{"compound": "rhombohedral Sc3InGaN5", "space_group": "R3m, rhombohedral", "system": "neutral N vacancy (V_N) (site 4 of 5), 40-atom cell, from the pure elements", "method": "r2SCAN+D3(BJ)-ATM", "remark": "doubtful: it includes the strain energy of another functional's geometry", "E_f [eV]": 3.04}
{"compound": "Ga2Al3P4As", "space_group": "Imm2", "system": "neutral As-on-Al antisite (site 2 of 3), 30-atom cell, from the pure elements", "method": "HSE", "remark": "doubtful: it includes the strain energy of another functional's geometry", "E_f [eV]": 3.04}
{"compound": "Mo2Re2S5Te3", "space_group": "Pm", "system": "neutral Re vacancy (4-fold site), 48-atom cell, from the pure elements", "method": "HSE", "remark": "doubtful: it includes the strain energy of another functional's geometry", "E_f [eV]": 1.73}
{"compound": "monoclinic ZnAl4GeN6", "space_group": "Cm, monoclinic", "system": "neutral N vacancy (V_N) (site 3 of 4), 36-atom cell, from the pure elements", "method": "HSE", "remark": "doubtful: it includes the strain energy of another functional's geometry", "E_f [eV]": 4.12}
{"compound": "monoclinic MgTa3Fe8", "space_group": "Cm, monoclinic", "system": "neutral Fe vacancy (V_Fe) (site 2 of 4), 36-atom cell, from the pure elements", "method": "r²SCAN", "E_f [eV]": 2.65}
{"compound": "Ca2IrPt3Si4", "space_group": "P-4m2", "system": "neutral Si vacancy (site 2 of 3), 30-atom cell, from the pure elements", "method": "SevenNet-l3i5 (machine-learned potential)", "E_f [eV]": 1.03}
{"compound": "orthorhombic ordered GaAs0.125Sb0.875", "space_group": "Amm2, orthorhombic", "system": "neutral Sb vacancy (V_Sb) (site 2 of 4), 32-atom cell, from the pure elements", "method": "r2SCAN+D3(BJ)-ATM", "remark": "doubtful: it includes the strain energy of another functional's geometry", "E_f [eV]": 3.25}
{"compound": "Ag10In3SnSb2", "space_group": "Pm", "system": "neutral In vacancy (next to 10 Ag and 2 Sb), 32-atom cell, from the pure elements", "method": "SevenNet-0 (machine-learned potential)", "E_f [eV]": 0.57}
{"compound": "Sc5Rh4Sn", "space_group": "P4/mmm", "system": "neutral Sn-on-Rh antisite (site 2 of 2), 40-atom cell, from the pure elements", "method": "r2SCAN+rVV10", "E_f [eV]": 1.66}
{"compound": "rhombohedral YCo2Zn", "space_group": "R3m, rhombohedral", "system": "neutral Zn vacancy (V_Zn), 32-atom cell, from the pure elements", "method": "SevenNet-l3i5 (machine-learned potential)", "E_f [eV]": 1.33}
{"compound": "orthorhombic Y4Au3Al", "space_group": "Pmm2, orthorhombic", "system": "neutral Y vacancy (V_Y) (next to 4 Al and 3 Au), 32-atom cell, from the pure elements", "method": "PET-MAD-S 1.6 (machine-learned potential)", "E_f [eV]": 2.56}
{"compound": "cubic Mg2Ge", "system": "neutral Ge on the Mg site (Ge_Mg), 24-atom cell, Ge-rich", "method": "r²SCAN", "E_f [eV]": 1.14}